orthorhombic HfZr2Ni4Ge4 [Immm], uniaxial strain ∥ [100]: -1%
functional: DFT-r2SCAN
lattice parameter a: 3.874 Å
b lattice parameter: 6.502 Å
c lattice constant: 12.95 Å
ρ: 9.026 g/cm^3
avg. NN distance r_NN: 2.491 Å
distance from hafnium to the closest atom in its first coordination shell: 2.743 Å

tetragonal YSc2Sb3 [I4/mmm]
functional: DFT-PBEsol
volume per atom: 26.0 A^3/atom

Mg2Pt9Ni [P4/mmm]
functional: DFT-HSE06
C33: 306.0 GPa
C44: 103.2 GPa
Poisson's ratio from the Hill-averaged bulk and shear moduli: 0.335
longitudinal sound velocity v_l (polycrystalline): 4.364 km/s
v_t (polycrystal): 2.172 km/s
Θ_D (elastic): 296.2 K

hexagonal KPtH3 [P63/mmc]
functional: DFT-PBEsol
formation enthalpy: -0.28 eV/atom

tetragonal LuSb2O4Cl [P4/mmm]
functional: DFT-PBEsol
remark: without LO-TO splitting
highest optical phonon frequency at Γ: 560 1/cm

monoclinic C4H9NO4Se [Pc], pressurized to 3 GPa
functional: HISS
calculated minimum direct energy gap: 5.692 eV
hole conductivity effective mass (directional harmonic mean): 1.569 m_e

monoclinic tantalum diarsenide [C2/m], -2% isotropic strain within the (001) plane
functional: DFT-r2SCAN
volume per atom: 17.6 A^3/atom

cubic Mn2CoAl [F-43m], -1.5% isotropic strain within the (110) plane
functional: MACE-MPA-0 (machine-learned potential)
E_strained − E_unstrained: 4.900 meV per atom
direction-averaged in-plane stress σ_ip (positive for tension): -4.613 GPa

tetragonal barium orthogermanate [I4/mmm]
functional: HSE06+BSE
exciton binding energy (lowest direct state): 0.560 eV
lowest bright exciton energy: 4.007 eV
strong-absorption onset (α = 10 μm⁻¹): 3.869 eV
reflectance R at λ = 589 nm: 12.89 %
refractive index at 589 nm: 2.120
observed: Ba2GeO4 (orthorhombic, Pnma): refractive index 1.83 (at 589 nm, least principal value)

orthorhombic W6CoPtNi4 [Amm2], -4.5% isotropic strain within the (100) plane
functional: r²SCAN+SOC
density of states within about 0.4 eV of the Fermi energy: 0.788 states/eV per atom

LaScPtPdZn4 [Amm2]
functional: PET-OMat-S (machine-learned potential)
lowest optical-branch frequency at the BZ center (negative for an imaginary mode): 57.41 1/cm

orthorhombic RuRhNiAg [Cmm2], in the RuRhNiCu lattice
functional: DFT-HSE06
calculated band gap: 0.00 eV